DFT results

formula, system, functional, distance between the chlorine solute and its closest gold neighbor [Å], Bader partial charge of the Cl impurity atom [e], Voronoi atomic volume of segregated Cl [Å^3]
Cl-doped Au Σ5 (210)[001] symmetric tilt grain boundary (fcc), "preferred segregation site, areal solute density 1/0.76 nm⁻²", r²SCAN, 2.84, -0.46, 21.6